Calculated properties

compound; functional; remark; rate per path of hopping on the terrace (250 °C) [s⁻¹]; rate per path of hopping on the terrace (400 °C) [s⁻¹]
single Zn adatom at an A step (with a square microfacet) of Rh(111); transition-state theory on r2SCAN+rVV10 with PBEsol's prefactor; "this method missed its lab check on barriers; the slab's magnetism may be an artefact; only a scale, as the barrier is under 3 kT"; 1.7e+11; 2.9e+11